Crystal, Symmetry, Functional, Band gap pressure coefficient [meV/GPa], Theoretical slope of Eg versus the natural logarithm of volume [eV], Theoretical logarithmic volume derivative of the minimum direct bandgap [eV], Hydrostatic bulk modulus [GPa]
tetragonal AlCa₂O₆Ta, I4/m, DFT-r2SCAN, 14.7, -2.78, -2.99, 189